- cubic CaS(100)/tetragonal PrOCl(001) stack: r²SCAN+rVV10 with HSE06 band edges (remark: 4f levels left out) VBO (CaS relative to PrOCl) 1.90 eV, CBO (CaS relative to PrOCl) -0.594 eV
- monoclinic AlGa3N4(010) [wurtzite (11-20)]/cubic MgAl2O4(111) stack: r²SCAN+rVV10 with HSE06 band edges VBO (AlGa3N4 relative to MgAl2O4) 0.744 eV, CBO (AlGa3N4 relative to MgAl2O4) -2.79 eV
- cubic BaF2(110)/cubic PbSe(110) stack, coincidence cell 3: r²SCAN+rVV10 with HSE06 band edges VBO (BaF2 relative to PbSe) -4.82 eV, CBO (BaF2 relative to PbSe) 3.70 eV
- B1 LiF(100)/tetragonal BaZrN2(001) stack: r²SCAN+rVV10 with HSE06 band edges VBO (LiF relative to BaZrN2) -5.23 eV, CBO (LiF relative to BaZrN2) 4.64 eV
- cubic KZnF3(100)/cubic BaZrO3(100) stack: r²SCAN+rVV10 with HSE06 band edges VBO (KZnF3 relative to BaZrO3) -2.04 eV, CBO (KZnF3 relative to BaZrO3) -0.341 eV
- hexagonal BN(0001)/cubic Ge(100) stack, coincidence cell 2: r²SCAN+rVV10 with HSE06 band edges VBO (BN relative to Ge) -2.33 eV, CBO (BN relative to Ge) 2.51 eV
- F-43m ZnS(100) on Pnma SrCO3(100), fit 3: r²SCAN+rVV10 with HSE06 band edges VBO (ZnS relative to SrCO3) 1.69 eV, CBO (ZnS relative to SrCO3) -1.31 eV
- Cmcm Sr3Sn2O7(100) on P4mm BaTiO3(100): r²SCAN+rVV10 with HSE06 band edges VBO (Sr3Sn2O7 relative to BaTiO3) -0.454 eV, CBO (Sr3Sn2O7 relative to BaTiO3) 0.392 eV
- P-3m1 CaMg2As2(10-11) on Fm-3m CaS(100): r²SCAN+rVV10 with HSE06 band edges VBO (CaMg2As2 relative to CaS) 1.92 eV, CBO (CaMg2As2 relative to CaS) 0.362 eV
- trigonal MgCl2(0001)/orthorhombic Rb2ZnCl4(001) stack: r²SCAN+rVV10 with HSE06 band edges VBO (MgCl2 relative to Rb2ZnCl4) -1.60 eV, CBO (MgCl2 relative to Rb2ZnCl4) -0.560 eV
- B1 LiF(100)/hexagonal MoS2(0001) stack, coincidence cell 2: r²SCAN+rVV10 with HSE06 band edges VBO (LiF relative to MoS2) -3.78 eV, CBO (LiF relative to MoS2) 6.62 eV
- cubic SrO(100)/rhombohedral ZnTiO3(0001) stack: r²SCAN+rVV10 with HSE06 band edges VBO (SrO relative to ZnTiO3) 1.78 eV, CBO (SrO relative to ZnTiO3) 1.79 eV